Task: estimate the DFT-PBE result for δ′-NbN (remark: doubtful).
Answer: average Fermi velocity 4.496 10⁵ m/s

Task: estimate the DFT (LDA) result for Li2ScTa in Pmm2 (-0.75% uniaxial strain along [100]).
Answer: average Fermi velocity 3.343 10⁵ m/s, E(ε) − E(0) 0.424 meV/atom and uniaxial stress (tension positive) -0.815 GPa

Q: What does DFT (LDA) give for cubic TaN?
A: The average Fermi velocity is 10.88 10⁵ m/s.

Q: What does DFT-PBE give for L12 TiPt3 in Pm-3m?
A: The average Fermi velocity is 2.801 10⁵ m/s.